Calculated properties

Q: What does r2SCAN give for Co4Fe3Ir (space group #123)?
A: The first-neighbor distance r(Fe–Co) is 2.45 Å and the first-neighbor distance r(Co–Ir) is 2.53 Å.